Calculated properties

Formula, Space group, Case, Functional, Remark, Result
beta-Si3N4, -, "H_N, 2c site, 3 silicon neighbours, average distance 1.73 Å, chemical potentials fixed at the pure-element values", r²SCAN with HSE06 band edges, not checked against measurements, formation energy ΔE_f with the Fermi level at the center of the bandgap 5.48 eV; lowest-formation-energy charge state at midgap 0.00 e
AlHCl2(ads) → AlCl2(ads) + H(ads) on Al-terminated Al3Ti(110), -, -, r²SCAN+rVV10//rev-vdW-DF2, the same calculation in rev-vdW-DF2 missed its lab check, "forward barrier E_a,fwd, referenced to the adsorbed reactant 0.45 eV; transition-state energy referenced to the vapor-phase reactant -1.67 eV"
low-density non-crystalline InGaZnO4 (mass density 5.24 g/cm³), -, "O atom (bonded to 3 In and 1 Zn; to 2 In and 2 Zn without the defect; 2.54 Å from the defect) at an O vacancy holding one H (charge -1; as H on metal; the missing O was bonded to 2 In and 1 Zn; nearest metals In at 1.6 Å, In at 1.8 Å, Zn at 2.2 Å, Zn at 2.6 Å and In at 3.4 Å)", LAK on r²SCAN geometries, "such values missed their lab check; a learned potential made the glass; metals trap two of the electrons, and in HSE06 such forms are almost never as stable as charge +1", ¹⁷O quadrupole coupling constant (C_Q) 1.77 MHz
reaction AlCpCl* → AlCl* + (Cp)* on Al-terminated θ-CuAl2(001), -, -, r²SCAN+rVV10//rev-vdW-DF2, this method puts whole depositions too far uphill, reaction energy with each species adsorbed separately 0.16 eV
bare Ru(0001), -, "(1-ethyl-1,4-cyclohexadiene)(ethylbenzene)ruthenium adsorbed on a full inhibitor layer of butanal (bound by butanal → C4H7O* + ½ H2; 3.8 per nm²), less one molecule per cell,, 1.57 nm² cell", transition-state theory on optB88-vdW//r²SCAN+rVV10, not checked against measurements; with estimated vibrations, "Arrhenius activation energy E_a,des for desorption of the intact molecule, T = 250 °C 0.99 eV; log10 of the rate constant for non-dissociative desorption in s⁻¹ at 150 °C 7.3; log10 of the rate constant for non-dissociative desorption in s⁻¹ at 250 °C 9.6; log10 of the rate constant for non-dissociative desorption in s⁻¹ at 350 °C 11.1"
polar orthorhombic ZrO2, -, H_i, HSE06 hybrid DFT, a lower state may be missing; the host's gap may be too narrow, (-/+) transition level above the valence band 3.98 eV; (-/+) transition level below the conduction band 1.54 eV
the aqueous cleavage of the Si-N bond of SiF3-NHSiH3 (a cluster model of silicon nitride) by water (helped by H3PO4), -, "3 further explicit waters, etchant at 1 mol/L, associative path", ωB97M-V/SMD//B3LYP-D4, "this method missed its lab check; no saddle was found, so a constrained structure stands in for it", G(TS1) − G(separated reactants) for Si–O formation at 25 °C 26.5 kJ mol⁻¹; free-energy change at 25 °C on going from the separated reactants to the sixth transition state (cleavage of the Si-N bond) 1.4 kJ mol⁻¹
a-HfO2 slab with 6.7 surface OH per nm², -, "reaction O-H* + HfCp(NMe2)3 → O-Hf(C5H5)(NMe2)2* + HNMe2 (HfCp(NMe2)3 = (cyclopentadienyl)tris(dimethylamido)hafnium) at a full inhibitor layer of acetylacetone (enol) (bound by Hacac + OH* → C5H7O2* + H2O; 3.3 per nm²), less one molecule per cell,, lateral cell area 1.19 nm², under 10 Pa of gas", transition-state theory on rev-vdW-DF2//r²SCAN+rVV10, "not checked against measurements; a surface atom is drawn up, over an unknown barrier; an unconfirmed saddle; one patch of a glass that a learned potential made; with estimated vibrations", "base-10 logarithm of the per-site net rate in s⁻¹ at 150 °C, assuming no competing reactions -15.3; base-10 logarithm of the per-site net rate in s⁻¹ at 250 °C, assuming no competing reactions -13.3; base-10 logarithm of the per-site net rate in s⁻¹ at 350 °C, assuming no competing reactions -11.9"
α-quartz SiO2, No. 154, "H_i–F_O, charge +1, spin 1/2, about C1 symmetry, nucleus: O with 2 Si at 1.59 to 1.64 Å, 2.34 Å from the atom with the most spin", HSE06 hybrid DFT, this charge is never the stable one, a_iso(¹⁷O) -11.1 MHz; ¹⁷O dipolar hyperfine coupling T (A∥ = a_iso + 2T) -10.2 MHz; ¹⁷O quadrupole coupling constant -5.23 MHz; EFG asymmetry parameter η 0.33; spin density integrated over the atom's Voronoi cell 0.052 electrons; N_s↑ − N_s↓ in the atom's PAW sphere 0.002 electrons
"(111) face of TiN with a full O adlayer, one-third H-capped, occupying the positions of the missing next N layer", -, "O atom (bonded to Ti of the surface) of reacted N2O (split into N2 (with no bond to the surface) and O (on Ti)), surface coverage 1.08 nm⁻²", r²SCAN+rVV10, an idealized termination; other products may be lower, adsorbate–surface O–Ti bond length 1.63 Å; vertical position with respect to the top non-H surface atom prior to adsorption 2.3 Å
amorphous indium zinc oxide with an atomic In:Zn ratio of 2:1, -, "O atom (neighbours In at 2.08 Å (which has 6 O), In at 2.10 Å (5 O), In at 2.23 Å (3 O); 2.43 Å from the defect) at an O vacancy holding one H (charge -1; as H on metal; the missing O was bonded to 3 In; nearest metals In at 1.5 Å, In at 2.1 Å, In at 2.4 Å, Zn at 2.4 Å and In at 3.6 Å)", r²SCAN ΔSCF, "not checked against measurements; a learned potential made the glass; it may ionize in a larger cell; metals trap two of the electrons, and in HSE06 such forms are almost never as stable as charge +1; includes a lasting rearrangement of the glass; without the cell's charged background, about 0.2 eV higher per unit of positive charge", O 1s core-level binding energy shift relative to the O average in the defect-free film -0.68 eV
reaction Mo(N(CH3)2)3* → Mo(N(CH3)2)2* + N(CH3)2* on Mo(110), -, -, harmonic transition-state theory on r²SCAN+rVV10//rev-vdW-DF2, the same calculation in rev-vdW-DF2 missed its lab check on barriers, "log10 of the forward rate coefficient in s⁻¹ at 200 °C 7.3; log10 of the forward rate coefficient in s⁻¹ at 300 °C 8.3; log10 of the forward rate coefficient in s⁻¹ at 400 °C 9.0; log10 of the reverse rate coefficient in s⁻¹ per surface site at 300 °C, for unit coverages of the reacting species 0.5"
Al/Ir-terminated IrAl(110) with one Al atom 4.4 Å below the surface replaced by Ni, -, -, r²SCAN+rVV10 on rescaled rev-vdW-DF2 geometries, the same calculation in rev-vdW-DF2 missed its lab check on pure metals, "substitution energy E_sub (Ni from FM bulk Ni, Al to bulk Al) 2.55 eV"
the aqueous cleavage of the Zr-N bond of Zr(OH)3-NHZr(OH)3 (a cluster model of the oxidised surface of a nitride of Zr) by HF with H3O⁺, -, "3 further explicit waters, etchant at 1 mol/L, its parts already together, a path on which the metal first binds the new group", r²SCAN-D4/SMD//B3LYP-D4, "this method missed its lab check; rough, as its top isn't a saddle; the metal has fewer neighbors than in many solids, so may react far more easily than its film; the metal may hold too few waters; ωB97M-V's barriers on metals are below measured ones; forms with a further bridge, which can be much lower, were left out", "free energy of activation ΔG_act (25 °C, max. rise from reactants or any prior minimum) 53.2 kJ mol⁻¹; per-bond log10 TST rate (rate in s⁻¹) for 1 M preassociated etchant at T = 25 °C 3.5"
Ni/Si-terminated NiSi(010) with one Ni atom 5.0 Å below the surface replaced by Al, -, indices refer to a cell with b < a < c, rev-vdW-DF2, this method missed its lab check on pure metals, substitution energy of Al for Ni relative to solid Al and ferromagnetic bulk Ni 1.98 eV
amorphous phase of In-Ga-Zn-O with 5:1:6 cation stoichiometry, -, "O atom (bonded to 2 In and 1 Zn; 3.87 Å from the defect) at an O vacancy holding one H (charge -1; as H on metal; the missing O was bonded to 1 In, 1 Ga and 1 Zn; nearest metals In at 1.7 Å, In at 2.0 Å, In at 2.3 Å, Zn at 2.3 Å and Zn at 3.7 Å)", LAK on r²SCAN geometries, "such values missed their lab check; a learned potential made the glass; the structure isn't a minimum in HSE06; metals trap two of the electrons, and in HSE06 such forms are almost never as stable as charge +1", ¹⁷O quadrupole coupling constant (C_Q) 5.01 MHz
formation of Rh(CH2CHCH2)(SiH2Cl)Cl(CO)2 from Rh(CH2CHCH2)(CO)2 and SiH2Cl2 by gas-phase oxidative addition, -, -, ωB97M-V//ωB97X-D3(BJ), "this method missed its lab check on transition metals' reaction enthalpies; a species has a lower, rearranged form", "298 K reaction enthalpy 18.6 kJ mol⁻¹; Δ_rG(100 °C, 1 bar) 84.1 kJ mol⁻¹; Δ_rG(200 °C, 1 bar) 101.9 kJ mol⁻¹; Δ_rG(300 °C, 1 bar) 119.6 kJ mol⁻¹; Δ_rG(400 °C, 1 bar) 137.1 kJ mol⁻¹"
cyclo[C(CHCH2)CHCHCHCH]* → cyclo[C(CCH2)CHCHCHCH]* + H* on Ni-terminated δ-Ni2Si(100) (axes b < a < c), -, -, harmonic transition-state theory on r²SCAN+rVV10//rev-vdW-DF2, the same calculation in rev-vdW-DF2 missed its lab check on barriers, "log10 of the forward rate coefficient in s⁻¹ at 200 °C 2.6; log10 of the forward rate coefficient in s⁻¹ at 300 °C 4.4; log10 of the forward rate coefficient in s⁻¹ at 400 °C 5.7; log10 of the reverse rate coefficient in s⁻¹ per surface site at 300 °C, for unit coverages of the reacting species 11.0"
bare Cu(111) versus amorphous Al2O3 with 7.2 OH per nm², -, "initial uptake of isopropoxodimethylaluminium after the inhibitor bis(dimethylamino)dimethylsilane (100 Pa; a full layer wherever it stays), precursor at 10 Pa", transition-state theory on r²SCAN+rVV10 (no better than guessing on published processes), "this method missed its lab check on sticking probabilities; first steps on ideal surfaces, not a film's selectivity; one patch of a glass that a learned potential made; the slab has a lower form; this approach missed its lab check on selectivity", log10[uptake rate on Cu(111) / uptake rate on Al2O3] at 150 °C 0.0
cubic PtAl2 intermetallic, No. 225, "Cl_i, preferred site, Cl with 3 Pt and 4 Al as neighbors, host Al displaced from regular lattice positions", r2SCAN meta-GGA, "rough, from a coarse k-mesh", defect relaxation volume 14.7 Å³
cubic BN, No. 216, "V_B, q = -3, n_def = 1 × 10²⁰ cm⁻³, no scattering by free carriers", HSE06 (partly with r²SCAN force constants) + T-matrix and Boltzmann transport, the same calculation in r2SCAN missed its lab check on dopants that give free carriers; the defect's scattering is probably a little low; a lower structure may have been missed; this charge state may not be the stable one, decrease in the lattice contribution to the thermal conductivity at 300 K 46 %; increase in thermal resistivity at 300 K 0.95 m K/kW
hexagonal vanadium silicide (VSi2), No. 180, C substituting for V in an off-center position, RPBE, not checked against measurements, "ΔE_f relative to the most stable C site (V-rich limit set by E_f = 0 for a native defect) 3.48 eV; ΔE_f relative to the most stable C site (Si-rich limit set by E_f = 0 for a native defect) 0.00 eV; formation energy relative to the most stable C site, at the midpoint of the chemical potential range 1.45 eV"
polar orthorhombic Hf0.5Zr0.5O2 (space group Pca2_1) with 6.25% of the cations replaced by Ca and 6.25% by W, -, "zero external stress, one special quasi-random Hf14Zr14Ca2W2O64 cell, domain-wall-free switching with interchange of the spacer and polar layers", r²SCAN+rVV10, -, mean displacement of the anion sublattice relative to the cation sublattice 0.567 Å; average dynamical charge per anion along the switching path -1.97 e
gaseous Ge(OEt)3, -, name: triethoxogermanium, ωB97X-D3(BJ), -, Hirshfeld charge q(Ge) 0.47 e; Hirshfeld charge on each ethoxo ligand -0.16 e; spin population (Hirshfeld) of the germanium atom 0.60; Hirshfeld spin population on each ethoxo ligand 0.13